amorphous HfO$_{2}$ with 6.7 OH/nm², reaction [C2H3O2]* + HfCl4 → Cl* + [C2H3O2]HfCl3* at a full inhibitor layer of acetic acid (bound by AcOH + OH* → C2H3O2* + H2O; 6.7 per nm²), less one molecule per cell,, 1.19 nm² cell; rev-vdW-DF2//r2SCAN+rVV10 (remark: not checked against measurements; an unconfirmed saddle; one patch of a glass that a learned potential made); transition-state energy relative to the separated reactants: -0.06 eV; ΔE‡ (from the adsorbed state): 1.33 eV
SiO$_{2}$ glass, reaction Si-O + HF → Si-F + H-O of one molecule with one Si-O bond, at one 1.63 Å bond picked for a low transition state, with the attacked Si bonded to 4 O, and the leaving O to 2 Si at an angle of 125° to the bond; r2SCAN on r2SCAN+rVV10 geometries (remark: barely checked against measurements; a learned potential made the glass; probably about 0.2 eV too low, to judge by coupled cluster on molecules); saddle-point energy (isolated molecule + pristine glass taken as zero): 0.57 eV; E$_{act}$ with respect to the molecule's most favorable state next to the bond: 0.89 eV
a-Si$_{3}$N$_{4}$ with 4.3 NH$_{2}$/nm² and 4.3 NH/nm², reaction [C2H3O2]* + Ru(acac)3 → acac* + [C2H3O2]Ru(acac)2 (Ru(acac)3 = tris(acetylacetonato)ruthenium) at a full inhibitor layer of acetic acid (bound by AcOH + NH2* → C2H3O2* + NH3; 4.3 per nm²), less one molecule per cell,, 1.16 nm² cell; optB88-vdW//r2SCAN+rVV10 (remark: not checked against measurements; its edge-sharing tetrahedra may be unusually reactive; one patch of a glass that a learned potential made; the slab has a lower form); transition-state energy relative to the separated reactants: 1.93 eV; ΔE‡ (from the adsorbed state): 3.48 eV; reaction energy with the products still adsorbed, referenced to the separated reactants: 0.29 eV; reaction energy from the separated reactants to the separated products: 0.82 eV
Si$_{4}$O$_{5}$N$_{2}$ glass, reaction Si-N + H2O → Si-OH + H-N of one molecule with one Si-N bond, at one 1.84 Å bond picked for a low transition state and for a low product, with the attacked Si bonded to 3 O and 1 N, and the leaving N to 3 Si at angles of 110° and 142° to the bond; r2SCAN on r2SCAN+rVV10 geometries (remark: barely checked against measurements; a learned potential made the glass; probably about 0.2 eV too low, to judge by coupled cluster on molecules); saddle-point energy (isolated molecule + pristine glass taken as zero): 0.24 eV; E$_{act}$ with respect to the molecule's most favorable state next to the bond: 0.26 eV
pristine TiN(100), reaction Mo(NMe2)4 → C8H23MoN4* + H* (by C-H scission, on the surface's metal atoms; Mo(NMe2)4 = tetrakis(dimethylamido)molybdenum) at a full inhibitor layer of butanethiol (bound by BuSH → C4H9S* + ½ H2; 5.6 per nm²), less one molecule per cell,, 1.78 nm² cell; rev-vdW-DF2//r2SCAN+rVV10 (remark: not checked against measurements; from a constrained structure, not a true saddle; the inhibitors move aside, over an unknown barrier; the reference layer relaxed to a lower form); transition-state energy relative to the separated reactants: 3.50 eV; ΔE‡ shift of the TS level by the inhibitor (inhibited − uninhibited, best site on each): 5.94 eV
bare Mo(110), reaction [C4H7O]* + Mo(cht)(CO)3 → [C4H7O]Mo(cht)(CO)2* + CO (Mo(cht)(CO)3 = tricarbonyl(cycloheptatriene)molybdenum) at a full inhibitor layer of butanal (bound by butanal → C4H7O* + ½ H2; 5.9 per nm²), less one molecule per cell,, 1.54 nm² cell; rev-vdW-DF2//r2SCAN+rVV10 (remark: not checked against measurements; a spectator ligand has slipped on or left its metal; an unconfirmed saddle); transition-state energy relative to the separated reactants: 2.48 eV; ΔE‡ (from the adsorbed state): 3.02 eV
amorphous Al$_{2}$O$_{3}$ with 7.2 OH/nm², reaction MoCl5 → MoCl4* + Cl* at a full inhibitor layer of dichlorodimethylsilane (bound by SiMe2Cl2 + H* → SiC2H6Cl* + HCl; 3.6 per nm²), less one molecule per cell,, 1.11 nm² cell; r2SCAN+rVV10 (remark: not checked against measurements; one patch of a glass that a learned potential made; the slab has a lower form); transition-state energy relative to the separated reactants: 0.60 eV; ΔE‡ (from the adsorbed state): 1.25 eV; ΔE‡ shift of the TS level by the inhibitor (inhibited − uninhibited, best site on each): 2.37 eV
amorphous SiBCN (hydrogen content 8 at.%, cell composition Si$_{28}$B$_{24}$N$_{54}$C$_{8}$H$_{10}$), reaction Si-C + H2O → Si-OH + H-C of one molecule with one Si-C bond, at one 2.01 Å bond picked as typical, with the attacked Si bonded to 2 N and 2 C, and the leaving C to 4 Si at angles of 91°, 115° and 117° to the bond; r2SCAN on r2SCAN+rVV10 geometries (remark: barely checked against measurements; the glass is a bond-switching model; this glass's gap and easiest reactions may be those of defects; probably about 0.2 eV too low, to judge by coupled cluster on molecules); saddle-point energy (isolated molecule + pristine glass taken as zero): 4.13 eV; E$_{act}$ with respect to the molecule's most favorable state next to the bond: 0.09 eV
MgAl$_{2}$O$_{4}$ glass, reaction Mg-O + H2O → Mg-OH + H-O of one molecule with one Mg-O bond, lowest found in a search over such bonds; PBE0-D3(BJ) on r2SCAN+rVV10 geometries (remark: barely checked against measurements; a learned potential made the glass; probably about 0.2 eV too low, to judge by coupled cluster on molecules; the search is unsure in glasses with a metal; the molecule may have easier ways to react); saddle-point energy (isolated molecule + pristine glass taken as zero): -0.17 eV
p-OSG (SiCOH) with 2 CH3 per 3 Si (cell composition Si$_{27}$C$_{18}$O$_{45}$H$_{54}$), reaction Si-O + HBr → Si-Br + H-O of one molecule with one Si-O bond, at one 1.61 Å bond picked as typical, with the attacked Si bonded to 4 O, and the leaving O to 2 Si at an angle of 143° to the bond; r2SCAN+rVV10 (remark: barely checked against measurements; the glass is a bond-switching model; probably about 0.2 eV too low, to judge by coupled cluster on molecules; the highest of 2 saddles); saddle-point energy (isolated molecule + pristine glass taken as zero): 1.26 eV; E$_{act}$ with respect to the molecule's most favorable state next to the bond: 1.65 eV
Si$_{40}$C$_{44}$H$_{60}$ model of a-SiC:H at 42 at% H, reaction Si-CH3 + H2 → Si-H + CH4 of one molecule with one Si-CH3 bond, mean over 3 typical bonds; PBE0-D3(BJ) on r2SCAN+rVV10 geometries (remark: barely checked against measurements; the glass is a bond-switching model; probably about 0.2 eV too low, to judge by coupled cluster on molecules); saddle-point energy (isolated molecule + pristine glass taken as zero): 2.89 eV; E$_{act}$ with respect to the molecule's most favorable state next to the bond: 2.86 eV
clean Cu(111), reaction Ru(tmm)(CO)3 → Ru(tmm)(CO)2* + CO* (Ru(tmm)(CO)3 = tricarbonyl(trimethylenemethane)ruthenium) at a full inhibitor layer of pivalic acid (bound by tBuCOOH → C5H9O2* + ½ H2; 3.4 per nm²), less one molecule per cell,, 1.48 nm² cell; rev-vdW-DF2//r2SCAN+rVV10 (remark: not checked against measurements; an unconfirmed saddle; the inhibitors move aside, over an unknown barrier); transition-state energy relative to the separated reactants: 0.10 eV; ΔE‡ (from the adsorbed state): 0.43 eV; ΔE‡ shift of the TS level by the inhibitor (inhibited − uninhibited, best site on each): 0.17 eV
clean Ru(0001), reaction Hf(OtBu)4 → Hf(OtBu)3* + OtBu* (Hf(OtBu)4 = tetrakis(tert-butoxo)hafnium) at a full inhibitor layer of bis(dimethylamino)dimethylsilane (bound by SiMe2(NMe2)2 → SiC6H17N2* + ½ H2; 1.9 per nm²), 1.57 nm² cell; r2SCAN+rVV10 (remark: not checked against measurements; from a constrained structure, not a true saddle; the inhibitors move aside, over an unknown barrier); transition-state energy relative to the separated reactants: 3.27 eV; ΔE‡ (from the adsorbed state): 4.20 eV; ΔE‡ shift of the TS level by the inhibitor (inhibited − uninhibited, best site on each): 5.71 eV
hydroxylated monoclinic ZrO$_{2}$(-111) with 4.5 bridging OH nm⁻², reaction O-H* + SiMe3(NMe2) → O-SiMe3* + HNMe2 (SiMe3(NMe2) = (dimethylamino)trimethylsilane), 1.33 nm² cell; HSE06-D3(BJ)//r2SCAN+rVV10 (remark: r2SCAN+rVV10 missed its lab check on barriers); transition-state energy relative to the separated reactants: -0.39 eV
bare W(110), reaction [C5H7O2]* + HfCpCl3 → Cl* + [C5H7O2]Hf(C5H5)Cl2* (HfCpCl3 = trichloro(cyclopentadienyl)hafnium) at a full inhibitor layer of acetylacetone (enol) (bound by Hacac → C5H7O2* + ½ H2; 2.7 per nm²), 1.48 nm² cell; optB88-vdW//r2SCAN+rVV10 (remark: not checked against measurements; from a constrained structure, not a true saddle); transition-state energy relative to the separated reactants: 1.27 eV; ΔE‡ (from the adsorbed state): 1.94 eV
amorphous TiO$_{2}$ with 4.1 OH/nm², reaction Ru(tmm)(CO)3 → Ru(tmm)(CO)2* + CO (Ru(tmm)(CO)3 = tricarbonyl(trimethylenemethane)ruthenium) at a full inhibitor layer of acetylacetone (enol) (bound by Hacac + OH* → C5H7O2* + H2O; 2.0 per nm²), less one molecule per cell,, 1.46 nm² cell; ωB97M-V//r2SCAN+rVV10 (remark: not checked against measurements; from a constrained structure, not a true saddle; one patch of a glass that a learned potential made); transition-state energy relative to the separated reactants: 1.12 eV; ΔE‡ (from the adsorbed state): 1.97 eV
hydrogenated amorphous silicon carbonitride (SiCN:H) with 39% H (modelled as Si36N22C28H54), reaction Si-N + HF → Si-F + H-N of one molecule with one Si-N bond, at one 1.77 Å bond picked as typical, with the attacked Si bonded to 1 N and 3 C, and the leaving N to 3 Si at angles of 113° and 119° to the bond; rev-vdW-DF2 on r2SCAN+rVV10 geometries (remark: barely checked against measurements; the glass is a bond-switching model; probably about 0.2 eV too low, to judge by coupled cluster on molecules; the highest of 2 saddles); saddle-point energy (isolated molecule + pristine glass taken as zero): 0.79 eV; E$_{act}$ with respect to the molecule's most favorable state next to the bond: 1.34 eV
H/Si(100)-(2×1) at one H per dimer atom, reaction [C4H9O3P]H* + Hf(NMe2)4 → [C4H9O3P]Hf(NMe2)3* + HNMe2 (Hf(NMe2)4 = tetrakis(dimethylamido)hafnium) at a full inhibitor layer of butylphosphonic acid (bound by BuPO3H2 + H* → PC4H10O3* + H2; 5.1 per nm²), less one molecule per cell,, 1.18 nm² cell; r2SCAN+rVV10 (remark: not checked against measurements); transition-state energy relative to the separated reactants: 0.53 eV; ΔE‡ (from the adsorbed state): 1.21 eV; reaction energy with the products still adsorbed, referenced to the separated reactants: -0.32 eV; reaction energy from the separated reactants to the separated products: -0.65 eV
native cobalt oxide, modelled as wurtzite CoO(0001) with 5.7 bridging OH/nm², reaction Hacac → acac* + H* (by O-H scission; Hacac = acetylacetone (enol)), 1.40 nm² cell; HSE06-D3(BJ)//r2SCAN+rVV10 (remark: r2SCAN+rVV10 missed its lab check on barriers; a higher saddle may lie on the way; the saddle may be that of another motion); transition-state energy relative to the separated reactants: -1.42 eV; largest barrier from any local minimum along the path: 0.03 eV
amorphous Y2Si2O7, reaction Si-O + H2O → Si-OH + H-O of one molecule with one Si-O bond, at one 1.62 Å bond picked for a low transition state, with the attacked Si bonded to 4 O, and the leaving O to 1 Si and 2 Y at angles of 94° and 126° to the bond; r2SCAN+rVV10 (remark: barely checked against measurements; a learned potential made the glass; other bonds change too; probably about 0.2 eV too low, to judge by coupled cluster on molecules; the search is unsure in glasses with a metal; the attacked bond doesn't fully break); saddle-point energy (isolated molecule + pristine glass taken as zero): 0.22 eV
clean Pt(111), reaction MoCl5 → MoCl4* + Cl* at a full inhibitor layer of bis(dimethylamino)dimethylsilane (bound by SiMe2(NMe2)2 → SiC6H17N2* + ½ H2; 1.2 per nm²), less one molecule per cell,, 1.67 nm² cell; r2SCAN+rVV10 (remark: not checked against measurements); transition-state energy relative to the separated reactants: -3.50 eV; ΔE‡ (from the adsorbed state): 0.12 eV; ΔE‡ shift of the TS level by the inhibitor (inhibited − uninhibited, best site on each): -0.40 eV; reaction energy with the products still adsorbed, referenced to the separated reactants: -3.66 eV
Si$_{52}$N$_{56}$H$_{16}$ supercell representing Si-rich amorphous SiN:H with 13 at% H, reaction Si-Si + HF → Si-F + H-Si of one molecule with one Si-Si bond, mean over 3 typical bonds; r2SCAN+rVV10 (remark: barely checked against measurements; the glass is a bond-switching model; probably about 0.2 eV too low, to judge by coupled cluster on molecules; many such bonds gave no path); saddle-point energy (isolated molecule + pristine glass taken as zero): 1.46 eV; E$_{act}$ with respect to the molecule's most favorable state next to the bond: 1.78 eV
B- and P-doped silica glass with B:P:Si = 3:2:14 (simulated as Si$_{28}$B$_{6}$P$_{4}$O$_{75}$), reaction P-O + H2O → P-OH + H-O of one molecule with one P-O bond, at one 1.57 Å bond picked as typical, with the attacked P bonded to 4 O, and the leaving O to 1 P and 1 Si at an angle of 127° to the bond; r2SCAN+rVV10 (remark: barely checked against measurements; the glass is a bond-switching model; other bonds change too; probably about 0.2 eV too low, to judge by coupled cluster on molecules; the highest of 3 saddles; the H passes by way of another atom; a higher saddle may lie on the way); saddle-point energy (isolated molecule + pristine glass taken as zero): 1.21 eV